Computed values

Crystal  Symmetry  Method  Plasma frequency ω<sub>p</sub> [eV]  rms Fermi velocity ⟨v_F²⟩^(1/2) [×10⁵ m/s]  ρλ [×10⁻¹⁶ Ω m²]  ω<sub>p</sub>,min [eV]  Maximum plasma frequency [eV]  ρλ along the most favorable axis [×10⁻¹⁶ Ω m²]
MoMnB₂  Amm2  DFT-r2SCAN  2.27  2.94  30.9  2.18  2.38  27.8